First-principles data

Nb-substituted orthorhombic Pca2_1 ZrO₂ (Nb on 12.5% of cation sites) compensated by vacancies on 3.12% of cation sites, stress-free, one quasi-random Zr27Nb4O64 cell; r²SCAN+rVV10 (remark: not checked against measurements); BH: 171 GPa; shear modulus (Voigt–Reuss–Hill average): 97 GPa
an isolated pair of neutral H and Mn atoms, lowest electronic state found, classical scattering by the repulsive part of the potential, by centre-of-mass energy; scalar-relativistic LDA (remark: not checked against measurements); σMT(E = 100 eV): 0.763 Å²; σMT(E = 300 eV): 0.352 Å²; σMT(E = 1000 eV): 0.119 Å²; σMT(E = 3000 eV): 0.0335 Å²
the gas-phase dissociative ionization e⁻ + MnOBr → MnO + Br⁺ + 2 e⁻; PBE0-D3(BJ)//ωB97X-D3(BJ) (remark: not checked against measurements); thermochemical threshold Eth(0 K): 14.89 eV
a regular As-As bond near the interface of Al2O3 on As-terminated In0.5Ga0.5As(001), 1.2 Å into the In0.5Ga0.5As from interface 1, the upper As-terminated (001) face of In0.5Ga0.5As against Al2O3, total charge 0, reaction: among the atoms of As-As + H2O, a step that breaks As-Al and O-H and forms As-H; DFT (r2SCAN) (remark: one path at one site in one model; a more direct path may be much lower; only H's modes are counted; not checked against measurements); zero-point energy of the transition state minus that of the reactant state, with hydrogen: -0.179 eV; ZPE correction to Ea,fwd with D in place of H: -0.127 eV; zero-point energy correction to the reverse barrier for hydrogen: -0.073 eV; ΔZPE of the reverse barrier with deuterium: -0.051 eV; zero-point energy of the products minus that of the reactants, with hydrogen: -0.107 eV; difference in zero-point energy between products and reactants, with deuterium: -0.076 eV
removal of NH₃ from gaseous InH₃(NH₃) to leave InH₃; B2GP-PLYP-D3(BJ)//ωB97X-D3(BJ) (remark: not checked against measurements); bond strength (BDE, 0 K): 0.72 eV
reaction cyclo[CH(SiI3)CHCHCHCH]* → cyclo[CH(SiI2)CHCHCHCH]* + I* on Si-terminated TiSi(210) (axes b < c < a); optB88-vdW//rev-vdW-DF2 (remark: the same calculation in rev-vdW-DF2 missed its lab check; the saddle is mainly another motion than the bond's breaking); forward activation barrier from the adsorbed reactant: 0.05 eV; ETS relative to the gas-phase reactant: -2.20 eV
Mo(110) (clean surface), full inhibitor layer of octylphosphonic acid (bound by OctPO3H2 → PC8H18O3* + ½ H2), 1.54 nm² cell, 5.9 molecules per nm²; r²SCAN+rVV10 (remark: this method missed its lab check on layers' densities and losses); average reaction energy per molecule: -3.20 eV; energy change on re-adsorption of the most loosely bound inhibitor molecule: -2.53 eV
dissociative attachment of a free electron to an isolated InO molecule producing In and O⁻; ωB97M-V//ωB97X-D3(BJ) (remark: not checked against measurements); thermochemical threshold Eth(0 K): 1.89 eV
the gas-phase reaction SiCl3(CH2CH2CH3) + Si(OH)3(Si(OH)3) → Si(OH)3(SiCl2(CH2CH2CH3)) + SiCl(OH)3, second reactant: a molecular model of an oxygen vacancy, which is an Si-Si bond; surface modeled: silica; ωB97X-D3(BJ); S(products) − S(reactants) at 298 K and 1 bar: 1.2 J/(mol K); zero-point vibrational energy contribution to the heat of reaction: -0.5 kJ/mol
amorphous In-Zn-O with In:Zn = 1:5, O atom (bonded to 1 In and 3 Zn; 3.82 Å from the defect) at an O vacancy holding one H (charge +1; as H on metal; the missing O was bonded to 1 In and 3 Zn; nearest metals Zn at 1.9 Å, Zn at 2.0 Å, In at 2.4 Å, Zn at 2.8 Å and Zn at 3.1 Å); DFT (r2SCAN) (remark: not checked against measurements; a learned potential made the glass; without the cell's charged background, about 0.2 eV higher per unit of positive charge; with the core hole its sign may differ); ΔEB(O 1s, initial state) with respect to the pristine-film O average: 0.41 eV; initial-state oxygen 1s core-electron binding energy minus that of the same atom without the defect: 0.05 eV
amorphous In-Zn-O with In:Zn = 5:1, In atom (bonded to 6 O at 2.12 to 2.26 Å), defect-free, quenched sample 1; r²SCAN with semicore states (remark: such values missed their lab check, which had only other elements; a learned potential made the glass); C_Q(¹¹⁵In): 160 MHz
the reaction Al(C2H5)2(dmap)* → Al(C2H5)2* + dmap* on Al-terminated θ-CuAl2(001), dmap: 1-dimethylamino-2-propoxide; rev-vdW-DF2 (remark: the barrier may be too low, as DFT didn't follow the whole path; the barrier may be far too high, as the path may not begin at the reactant's lowest pose; an earlier saddle may be higher); length of the breaking Al-N bond in the transition state: 2.93 Å; imaginary frequency of the transition state (magnitude, rigid slab): 77 cm⁻¹; ZPE correction to the forward barrier: -0.05 eV
a single Ir adatom on bare AlN(10-10); rev-vdW-DF2 (remark: the same calculation in r2SCAN+rVV10 missed its lab check on metal adatoms); adsorption energy referenced to the isolated gas-phase atom (negative if bound): -4.045 eV
the reaction Ti(CH3CH(CH3)OH)(CH3CH(CH3)O)(NH2)* → Ti(CH3CH(CH3)O)(NH2)* + CH3CH(CH3)OH* on N/Ti-terminated TiN(100); harmonic transition-state theory on optB88-vdW//rev-vdW-DF2 (remark: the same calculation in rev-vdW-DF2 missed its lab check on barriers); base-10 logarithm of the forward reaction rate constant in s⁻¹ at 200 °C: 9.9; base-10 logarithm of the forward reaction rate constant in s⁻¹ at 300 °C: 10.4; base-10 logarithm of the forward reaction rate constant in s⁻¹ at 400 °C: 10.8; log10(k_rev/s⁻¹) at 300 °C, per site at unit coverages: 10.6
clean monoclinic HfO₂(1̄11) surface, C atom (bonded to 2 H, C and S) of intact adsorbed EtSH, coverage 0.76 per nm²; r²SCAN ΔSCF on r²SCAN+rVV10 geometries (remark: not checked against measurements; at best metastable, as a reacted form is lower); core-level C 1s binding-energy shift (relative to C bonded to 2 H, C and S in gaseous EtSH): -0.60 eV; initial-state part of the C 1s shift (relative to C bonded to 2 H, C and S in gaseous EtSH): 0.83 eV; final-state (screening) part of the C 1s shift (relative to C bonded to 2 H, C and S in gaseous EtSH): -1.43 eV
m-Hf₀.₅Zr₀.₅O₂ (P21/c), clamped to the polar phase's (001) plane at +2% biaxial strain, in its own lowest orientation, one quasi-random Hf16Zr16O64 cell; r²SCAN+rVV10 (remark: not checked against measurements); film energy relative to the polar orthorhombic phase (Pca2_1) film: -70.7 meV per formula unit
neutral Li atom interacting with a neutral Zr atom in vacuum, lowest electronic state found, relative to the separate atoms; scalar-relativistic PBE0 (remark: not checked against measurements); interatomic potential at 0.35 Å: 767.7 eV; interatomic potential at 0.4 Å: 554.0 eV; interatomic potential at 0.45 Å: 404.9 eV; interatomic potential at 0.5 Å: 300.7 eV; interatomic potential at 0.6 Å: 175.1 eV; interatomic potential at 0.7 Å: 108.8 eV
the reaction COH* → OH* + C* on Ir(111); RPBE//rev-vdW-DF2; forward activation barrier from the adsorbed reactant: 1.80 eV
amorphous SiO2 with 4.1 OH per nm², surface O atom (bonded to Si, and to W of the adsorbate; 0.4 Å below the adsorbate-free surface's top heavy atom; one of 2 alike) beside the adsorbed product of the step O-H* + O-WF5* → (O)2WF4* + HF (earlier: WF6 binds at O-H and loses F as HF), coverage 0.69 per nm²; PBEsol ΔSCF on r²SCAN+rVV10 geometries (remark: its lab check passed, but had no case like this; one small patch, and a learned potential made the glass; the surface is metastable, as it has a lower form; the product may have lower forms); O 1s core ionization energy (relative to the vacuum level of the surface with no adsorbate, calibrated using one experimental peak): 538.10 eV; O 1s core-level shift with respect to the substrate line: -0.06 eV
gas-phase ion-pair formation e⁻ + Si(NMe2)(OH) → Si(OH)⁺ + NMe2⁻ + e⁻; r²SCAN-D4//ωB97X-D3(BJ) (remark: not checked against measurements); thermochemical threshold Eth(0 K): 10.19 eV
gaseous GeO(OH), name: hydroxooxogermanium; PBE0-D3(BJ)//ωB97X-D3(BJ) (remark: not checked against measurements); vertical ionization energy: 10.50 eV; adiabatic ionisation potential (AIP): 9.42 eV; vertical EA: 2.60 eV; adiabatic electron affinity (AEA): 2.81 eV; vertical electron detachment energy of the anion: 2.96 eV
the gas-phase protolysis MoO2Cl2 + (CH3)3CNH2 → MoO2((CH3)3CNH)Cl + HCl; ωB97M-V//ωB97X-D3(BJ) (remark: this method missed its lab check on transition metals' reaction enthalpies); 298 K reaction enthalpy: 13.4 kJ/mol; ΔG of reaction at 100 °C and 1 bar: 23.3 kJ/mol; ΔG of reaction at 200 °C and 1 bar: 26.4 kJ/mol; ΔG of reaction at 300 °C and 1 bar: 29.5 kJ/mol; ΔG of reaction at 400 °C and 1 bar: 32.5 kJ/mol
4H-SiC (P63mc) with In on 2.78% of the C sites (1.3×10²¹ cm⁻³), periodic array of neutral dopants, site beside 4 Si (hexagonal), at the undoped r2SCAN lattice, site symmetry 3m, no spin-orbit coupling; DFT (r2SCAN) (remark: not checked against measurements; another form is close in energy, and other methods may prefer it); band velocity relative to the undoped band's (corrected for the array's band folding, valence band, at the level that one hole per dopant would reach): 0.91; Bloch character retained by the unfolded valence band at the energy to which one hole per dopant would empty it: 76 %; share of the band on In (valence band, at the level that one hole per dopant would reach): 0.4 %; share of the band on the replaced atom before doping (valence band, at the level that one hole per dopant would reach): 2.1 %
the aqueous cleavage of the Sc-O bond of Sc(OH)2(H2O)-OSc(OH)2(H2O) (a cluster model of Sc2O3) by HF with H3O⁺, 3 further explicit waters, etchant at 1 mol/L, its parts already together, an alternative to the lowest path found, a path on which the metal first binds the new group; PBE0-D3(BJ)/SMD//B3LYP-D4 (remark: this method missed its lab check; the metal has fewer neighbors than in many solids, so may react far more easily than its film; the metal may hold too few waters; ωB97M-V's barriers on metals are below measured ones; forms with a further bridge, which can be much lower, were left out); ΔG‡(25 °C, largest rise from reactants or any earlier minimum): 54.3 kJ/mol